| Compound | Space group | Case | Functional | Remark | ΔE_sub [eV] |
|---|---|---|---|---|---|
| CdZn3S3Se | P3m1 | Al substituting for Zn (next to 4 S), under +3% of biaxial strain in the (0001) plane (on the ordered crystal's own axes), 1 in 12 | DFT (PBEsol) | - | 0.56 |
| Hf3ZrO8 | Pmm2 | In substituting for Hf (site 1 of 2), 1 in 6 | DFT (PBE) | doubtful: it includes the strain energy of another functional's geometry | 8.15 |